DFT results

orthorhombic Pd4Si (Cmmm, #65) by vdW-DF -> electronic density of states near the Fermi level (within about 0.2 eV) 0.407 states/eV per atom
cubic InZnBa2 (Fm-3m, #225) by DFT (PBEsol) -> electronic density of states near the Fermi level (within about 0.2 eV) 0.711 states/eV per atom, Fermi-surface average of vF 5.066 10⁵ m/s
hexagonal Ga2PtRhTi2 (P-6m2, #187), +2.4% (0001) biaxial strain by LAK -> electronic density of states near the Fermi level (within about 0.2 eV) 0.483 states/eV per atom
tetragonal Pt2LaMg2 (I4/mmm, #139) by vdW-DF-cx -> electronic density of states near the Fermi level (within about 0.2 eV) 0.439 states/eV per atom
hexagonal Nb3N (P-6m2, #187) by DFT (r2SCAN) -> electronic density of states near the Fermi level (within about 0.2 eV) 0.705 states/eV per atom, Fermi-surface average of vF 4.060 10⁵ m/s
MoPt (P4/nmm) by MS-PBEl -> electronic density of states near the Fermi level (within about 0.2 eV) 0.572 states/eV per atom, Fermi-surface average of vF 5.655 10⁵ m/s
cubic PtCo3N (Pm-3m, #221), biaxially strained by +2% in the (001) plane, cell otherwise fixed by hybrid DFT (HSE06) -> electronic density of states near the Fermi level (within about 0.2 eV) 0.193 states/eV per atom, spin polarization P close to the Fermi level -50.57 %, maximum spin magnetic moment on a single atom 2.108 Bohr magnetons, E_strained − E_unstrained 11.30 meV/atom, avg. in-plane stress (+ = tension) 7.743 GPa
AuZn5 (P-62m), at 7.5 GPa by DFT (r2SCAN) -> electronic density of states near the Fermi level (within about 0.2 eV) 0.149 states/eV per atom
orthorhombic SnZn2PdBa (Imm2, #44), at 2 GPa by HSE12s -> electronic density of states near the Fermi level (within about 0.2 eV) 0.285 states/eV per atom
rhombohedral MoPbF6 (R-3, #148) by DFT (PBEsol) -> electronic density of states near the Fermi level (within about 0.2 eV) 0.962 states/eV per atom, spin polarization P close to the Fermi level 100 %, maximum spin magnetic moment on a single atom 1.233 Bohr magnetons
trigonal Ga2NiO4 (P-3m1, #164) by rVV10+SOC -> electronic density of states near the Fermi level (within about 0.2 eV) 0.172 states/eV per atom, maximum spin magnetic moment on a single atom 1.521 Bohr magnetons, maximum absolute m_orb over all atomic sites 0.115 Bohr magnetons
SrAgO2 (P4/mmm) by WC -> electronic density of states near the Fermi level (within about 0.2 eV) 0.162 states/eV per atom, Fermi-surface average of vF 7.980 10⁵ m/s
trigonal InB2P2Sb (P3m1, #156), lattice fixed to that of GaB2P2Sb by SCAN -> electronic density of states near the Fermi level (within about 0.2 eV) 0.128 states/eV per atom
rhombohedral TaO (R-3m, #166), at 8 GPa by PBEsol+SOC -> electronic density of states near the Fermi level (within about 0.2 eV) 0.419 states/eV per atom, Fermi-surface average of vF 7.643 10⁵ m/s
orthorhombic Ta2TiC2 (Immm, #71), lattice fixed to that of HfTa2C2 by DFT (PBEsol) -> electronic density of states near the Fermi level (within about 0.2 eV) 0.374 states/eV per atom
orthorhombic NbTaAsP (Pmm2, #25), -3% (001) biaxial strain by r2SCAN-L -> electronic density of states near the Fermi level (within about 0.2 eV) 0.141 states/eV per atom, E_strained − E_unstrained 34.70 meV/atom, avg. in-plane stress (+ = tension) -11.01 GPa
tetragonal IrLaP (I4_1md, #109) by PBEsol+SOC -> electronic density of states near the Fermi level (within about 0.2 eV) 0.636 states/eV per atom
Pt2Cu (I4/mmm) by DFT-LDA -> electronic density of states near the Fermi level (within about 0.2 eV) 1.204 states/eV per atom, Fermi-surface average of vF 3.558 10⁵ m/s
tetragonal Sn4CGe3 (P-4m2, #115) by DFT-LDA -> electronic density of states near the Fermi level (within about 0.2 eV) 0.163 states/eV per atom
TaRh2Zn (Pmmm) by optB86b-vdW -> electronic density of states near the Fermi level (within about 0.2 eV) 0.512 states/eV per atom, Fermi-surface average of vF 4.909 10⁵ m/s
tetragonal ZnPt2Sc (I4/mmm, #139), under uniaxial strain of -0.75% in the [100] direction by HISS -> electronic density of states near the Fermi level (within about 0.2 eV) 0.223 states/eV per atom, Fermi-surface average of vF 9.603 10⁵ m/s, E_strained − E_unstrained 0.411 meV/atom, uniaxial normal stress (compression negative) -1.083 GPa
trigonal Mn2EuSb2 (P-3m1, #164) by vdW-DF-cx+U (remark: not the ground state) -> electronic density of states near the Fermi level (within about 0.2 eV) 1.105 states/eV per atom, spin polarization P close to the Fermi level -42.14 %, maximum spin magnetic moment on a single atom 6.723 Bohr magnetons
tetragonal AgZrHf2N (P4/mmm, #123) by DFT-LDA -> electronic density of states near the Fermi level (within about 0.2 eV) 0.493 states/eV per atom
orthorhombic VSi2 (Fddd, #70), -1% (100) biaxial strain by DFT (PBEsol) -> electronic density of states near the Fermi level (within about 0.2 eV) 0.502 states/eV per atom, E_strained − E_unstrained 3.568 meV/atom, avg. in-plane stress (+ = tension) -4.699 GPa
rhombohedral CuMgBa2 (R3m, #160), lattice fixed to that of Ba2MgPd by DFT-LDA -> electronic density of states near the Fermi level (within about 0.2 eV) 0.861 states/eV per atom, Fermi-surface average of vF 3.680 10⁵ m/s
cubic TlAlSc2 (Fm-3m, #225) by DFT-LDA -> electronic density of states near the Fermi level (within about 0.2 eV) 0.593 states/eV per atom, Fermi-surface average of vF 2.843 10⁵ m/s, Hill-averaged shear modulus GH 21.20 GPa, VRH Young's modulus 58.66 GPa, second-order elastic constant C11 85.41 GPa, second-order elastic constant C12 83.09 GPa
rhombohedral AlZr6C (R-3, #148) by r2SCAN+D3(BJ) -> electronic density of states near the Fermi level (within about 0.2 eV) 0.929 states/eV per atom
cubic InCuPtMg (F-43m, #216) by SG4 -> electronic density of states near the Fermi level (within about 0.2 eV) 0.294 states/eV per atom, Fermi-surface average of vF 11.25 10⁵ m/s, orientationally averaged unscreened plasma frequency 7.782 eV, orientationally averaged ρλ figure of merit 9.166 10⁻¹⁶ Ω m²
tetragonal InCoPt2 (P4/mmm, #123), lattice fixed to that of Pt2AuIn by DFT (r2SCAN) -> electronic density of states near the Fermi level (within about 0.2 eV) 0.511 states/eV per atom, Fermi-surface average of vF 3.925 10⁵ m/s, spin polarization P close to the Fermi level -45.59 %, maximum spin magnetic moment on a single atom 2.112 Bohr magnetons
Pt5GaP (P4/mmm), -1.5% uniaxial strain along [110] by rev-vdW-DF2 -> electronic density of states near the Fermi level (within about 0.2 eV) 0.187 states/eV per atom, E_strained − E_unstrained 3.693 meV/atom, uniaxial normal stress (compression negative) -4.920 GPa
hexagonal Mo3N (P6_322, #182) by BEEF-vdW -> electronic density of states near the Fermi level (within about 0.2 eV) 0.717 states/eV per atom
monoclinic YC2 (C2/m, #12) by DFT (r2SCAN) -> electronic density of states near the Fermi level (within about 0.2 eV) 0.095 states/eV per atom, orientationally averaged unscreened plasma frequency 3.079 eV, orientationally averaged ρλ figure of merit 40.17 10⁻¹⁶ Ω m²